We ran r²SCAN on Pd7Te3 in C2/m and found that its mean Bader atomic volume of palladium is 16.8 Å3 and its mean Bader atomic volume of tellurium is 20.6 Å3.
We ran r²SCAN on Cu2TiS3 in Cmc21, #36 and found that its mean Bader atomic volume of copper is 13.5 Å3, its mean Bader atomic volume of titanium is 10.6 Å3 and its mean Bader atomic volume of sulfur is 24.6 Å3.
We ran r²SCAN on Sr3Ni4Ge4 in I-43m, #217 and found that its mean Bader atomic volume of strontium is 18.4 Å3, its mean Bader atomic volume of nickel is 15.0 Å3 and its mean Bader atomic volume of germanium is 23.6 Å3.
When Ca3Cu2Ag4 in C2/m, #12 is calculated with r²SCAN, the mean Bader atomic volume of calcium is 14.5 Å3, the mean Bader atomic volume of copper is 22.1 Å3 and the mean Bader atomic volume of silver is 26.8 Å3.
When C10H16B2N2O2 in C2/c, #15 is calculated with r²SCAN+rVV10, the mean Bader atomic volume of carbon is 9.8 Å3, the mean Bader atomic volume of hydrogen is 6.6 Å3, the mean Bader atomic volume of boron is 5.4 Å3, the mean Bader atomic volume of oxygen is 15.1 Å3 and the mean Bader atomic volume of nitrogen is 13.3 Å3.
We ran r²SCAN on CaCu4Au in F-43m and found that its mean Bader atomic volume of calcium is 11.8 Å3, its mean Bader atomic volume of copper is 13.6 Å3 and its mean Bader atomic volume of gold is 22.6 Å3.
We ran r²SCAN on V3Mn2Ru in P4/mmm, #123 and found that its mean Bader atomic volume of vanadium is 10.9 Å3, its mean Bader atomic volume of manganese is 14.6 Å3 and its mean Bader atomic volume of ruthenium is 18.4 Å3.
We ran r²SCAN on KTcF5 in C2/c, #15 and found that its mean Bader atomic volume of potassium is 19.9 Å3, its mean Bader atomic volume of technetium is 10.6 Å3 and its mean Bader atomic volume of fluorine is 16.6 Å3.
We ran r²SCAN on Ti6ZnBi in P-6m2 and found that its mean Bader atomic volume of titanium is 15.1 Å3, its mean Bader atomic volume of zinc is 21.2 Å3 and its mean Bader atomic volume of bismuth is 29.5 Å3.
When CrO3 (chromium trioxide) in P21/c, #14 is calculated with r²SCAN+rVV10, the mean Bader atomic volume of chromium is 7.4 Å3 and the mean Bader atomic volume of oxygen is 16.6 Å3.
When La2Mg4RuPd in Amm2 is calculated with r²SCAN, the mean Bader atomic volume of lanthanum is 26.8 Å3, the mean Bader atomic volume of magnesium is 12.4 Å3, the mean Bader atomic volume of ruthenium is 44.4 Å3 and the mean Bader atomic volume of palladium is 40.7 Å3.
We ran r²SCAN on Zr3Ti2TaN6 in C2/m and found that its mean Bader atomic volume of zirconium is 11.2 Å3, its mean Bader atomic volume of titanium is 8.2 Å3, its mean Bader atomic volume of tantalum is 10.9 Å3 and its mean Bader atomic volume of nitrogen is 11.8 Å3.
We ran r²SCAN on Rh4Zn in I4/m and found that its mean Bader atomic volume of rhodium is 14.5 Å3 and its mean Bader atomic volume of zinc is 10.4 Å3.
We ran r²SCAN on NiNb4Se8 in P63/mmc, #194 and found that its mean Bader atomic volume of nickel is 11.4 Å3, its mean Bader atomic volume of niobium is 14.2 Å3 and its mean Bader atomic volume of selenium is 24.6 Å3.
We ran r²SCAN on CaYRh2Zn in Imm2, #44 and found that its mean Bader atomic volume of calcium is 13.2 Å3, its mean Bader atomic volume of yttrium is 16.3 Å3, its mean Bader atomic volume of rhodium is 25.9 Å3 and its mean Bader atomic volume of zinc is 17.8 Å3.
We ran r²SCAN on Sc6P5Se in C2/m and found that its mean Bader atomic volume of scandium is 10.6 Å3, its mean Bader atomic volume of phosphorus is 27.4 Å3 and its mean Bader atomic volume of selenium is 27.8 Å3.